r2SCAN+rVV10 predicts that LiCuIn2S4 in I-4 has a formation energy of -0.9 eV per atom.
r2SCAN+U predicts that SrLa3MgCoO8 in Amm2 has a formation energy of -3.1 eV per atom.
r2SCAN+rVV10 gives La3Ni2B2N3 in I4/mmm a formation energy of -1.2 eV per atom.
HSEsol gives Ba4SrH4(CN2)3 in R-3m a formation energy of -0.8 eV per atom.
r²SCAN predicts that CsSc6Fe2Os2Te2 in P4/mmm has a formation energy of -0.6 eV per atom.
r²SCAN predicts that NiCu4Zn4 in I4/mmm has a formation energy of -0.1 eV per atom.
r²SCAN predicts that NiZnSi in F-43m has a formation energy of -0.2 eV per atom.
HSE06 predicts that Sc4Ti3O12 in P-1 has a formation energy of -3.5 eV per atom.
r²SCAN predicts that YPu2 in P6/mmm has a formation energy of 0.0 eV per atom.
r²SCAN predicts that niobium digermanide (NbGe2) in Pnma has a formation energy of -0.3 eV per atom. In the lab, NbGe2 (P6222) shows a formation enthalpy of -20.8 kcal/mol, or -0.301 eV/atom (298 K).
r²SCAN gives Sr3MgGe5O14 in P321 a formation energy of -2.4 eV per atom.
r²SCAN predicts that Co2CuAl in I4/mmm has a formation energy of -0.1 eV per atom.
HSEsol predicts that Ba6Lu3MgHO9Br4 in Amm2 has a formation energy of -2.8 eV per atom.
r2SCAN+rVV10 predicts that Mg3ZnSc8Se16 in R3m has a formation energy of -1.8 eV per atom.
LDA gives Ni2Cu4Sn5 in C2/c a formation energy of -0.1 eV per atom.
r2SCAN+rVV10 gives K2Ba3Bi3 in P63/mcm a formation energy of -0.9 eV per atom.
r²SCAN predicts that Si9O4N6 in P21 has a formation energy of -1.6 eV per atom.
r²SCAN predicts that IrPd12Pt12Cu7 in Pm-3m has a formation energy of -0.1 eV per atom.
r2SCAN+rVV10 gives Rb2CuNbTe4 in Fddd a formation energy of -0.8 eV per atom.
r²SCAN predicts that CuZn7Co15ThS32 in R3m has a formation energy of -0.7 eV per atom.
HSEsol gives Ag15Cd8ZnAlGe7Se32 in P1 a formation energy of -0.4 eV per atom.
r²SCAN gives Ir8ZnGa5As in P4mm a formation energy of -0.3 eV per atom.
r²SCAN predicts that Sr15LaTa7TcO24N8 in P1 has a formation energy of -2.7 eV per atom.
HSEsol predicts that delafossite copper gallium oxide has a formation energy of -1.5 eV per atom.